* H_O (one H on an O site) in amorphous In-Al-Zn oxide with In:Al:Zn = 3:1:2, mean over sites: DD-PBE0 + transition-state theory with r²SCAN prefactors (remark: a learned potential made the glass; not checked against measurements; in r2SCAN it would probably ionise first at some sites) log10 of the lowest-barrier hop's rate per second (charge +1, from H on metal to a hydroxyl, at 100 °C) 0.3, log10 of the lowest-barrier hop's rate per second (charge +1, from H on metal to a hydroxyl, at 250 °C) 3.9, log10 of the lowest-barrier hop's rate per second (charge +1, from H on metal to a hydroxyl, at 400 °C) 6.0
* F_i in a-Ga-Zn-O (Ga:Zn = 5:1), mean over sites: HISS + transition-state theory with r²SCAN prefactors (remark: a learned potential made the glass; not checked against measurements; a lower hop is often missed; one hop doesn't show how mobile it is) log10 of the lowest-barrier hop's rate per second (charge -1, F moves to another place, at 100 °C) 1.0, log10 of the lowest-barrier hop's rate per second (charge -1, F moves to another place, at 250 °C) 4.4, log10 of the lowest-barrier hop's rate per second (charge -1, F moves to another place, at 400 °C) 6.2